Formula  Symmetry  System  Theory  Remark  Result
MgGdAg  P31m  Hf substituting for Gd, 1 in 9  DFT-HSE06  not the ground state; doubtful: it includes the strain energy of another functional's geometry  substitutional energy 1.30 eV
L12 Fe3Ni  Pm-3m  (111) surface, 8.0 Å film  DFT-r2SCAN  doubtful: it includes the strain energy of another functional's geometry  surface energy 2.11 J m⁻²
Sr2Sc2O5(110) surface  C2/m, No. 12  d_slab = 7.7 Å  SCAN  -  valence band maximum below the vacuum level 4.11 eV
MgRu2B2  P4/mbm, No. 127  Co_Ru, 1-in-12 replacement  DFT-r2SCAN  -  mean density of states in a window of roughly ±0.4 eV centred on EF 0.349 states/eV per atom
LaSbO4(001) surface  C2/c, No. 15  d_slab = 8.2 Å  DFT-r2SCAN  -  surface energy 1.15 J m⁻²
CuCo2Ge2  P2/c, No. 13  Al_Co (11-fold site), 1-in-12 replacement  PBEsol+DMFT  -  largest long-lived d-shell local moment in the paramagnetic state 0.227 μB; instantaneous d-shell moment (maximum over sites) 1.386 μB
Ge6C  R3m  neutral C interstitial, 42-atom cell, C-rich  optB88-vdW  doubtful: it includes the strain energy of another functional's geometry  formation energy E_f 1.29 eV
HfCu4Zn4  I4/mmm, No. 139  -  DFT-PBEsol  -  mean density of states in a window of roughly ±0.2 eV centred on EF 0.313 states/eV per atom
SnGe3STeSe2  Pm, No. 6  -  DFT-PBEsol  -  calculated density 5.803 g/cm^3; mean nearest-neighbor separation 2.654 Å; a-axis length 4.087 Å; lattice parameter b 7.980 Å; cell parameter along the c axis 5.740 Å; β (conventional cell) 90.93 degrees
Sn4GeTe5  I4  (100) surface, 9.8 Å film  DFT-PBEsol  -  calculated minimum direct band gap 0.557 eV
RbKMgH4  I4mm, No. 107  neutral K-on-Rb antisite defect, 63-atom host supercell  DFT-PBEsol  -  average outward displacement of the defect's nearest neighbors -0.030 Å; max. displacement of host atoms 0.051 Å
Sr2RuRhSi2  P-4m2, No. 115  -  DFT-r2SCAN  doubtful: it relaxed to a cell whose proportions differ from the given one's by over 8%  B0 36 GPa
Mo6C2AsP  Amm2  -  DFT-PBEsol  -  average volume per atom 13.0 Å³ per atom
cubic BaF2  Fm-3m  neutral He interstitial, 24-atom cell, Ba-rich  r²SCAN+D4  -  formation energy E_f 0.08 eV
SrMg2N2  P4mm, No. 99  Cu_Mg, 25% Cu-doped  mBJ  doubtful  calculated largest eigenvalue gap in the neighborhood of the Fermi level 1.145 eV
HfNb5Mn4Ru2  I4mm  close pair  PET-OMat-S (machine-learned potential)  -  pairwise interaction energy ΔE_int (positive = repulsive) -0.282 eV
BaMgPt2Al  I-4m2  Pd substituting for Pt, 1 in 10  PET-OMat-S (machine-learned potential)  -  substitutional energy 0.52 eV
Cu7Zn2(10-10) surface  P-62m, No. 189  d_slab = 6.0 Å  GAM  -  mean density of states in a window of roughly ±0.2 eV centred on EF 0.333 states/eV per atom
Ga4Se3S  Pmc21, No. 26  -  PET-OMat-S+D3(BJ) (machine-learned potential)  -  B0 30 GPa
Y8Ge5Te  I-4  Bi substituting for Ge (site 1 of 2), 1 in 10  DFT-PBEsol  -  substitutional energy 0.36 eV
Ba4Se3Te  Pmmm, No. 47  -  MACE-MPA-0 (machine-learned potential)  -  B0 36 GPa
RhCu3  I4/mmm  -  WC  -  mean density of states in a window of roughly ±0.2 eV centred on EF 0.693 states/eV per atom; average vF 2.228 10⁵ m/s
K2PdNiH6(11-20) surface  P-3m1, No. 164  d_slab = 11.2 Å  GAM  doubtful: it includes the strain energy of another functional's geometry  surface energy 0.32 J m⁻²
Na2TlInS4  P2/m, No. 10  As_S (next to 2 In, 3 Na and 1 Tl), 1-in-16 replacement  DFT-PBEsol  -  substitutional energy 2.35 eV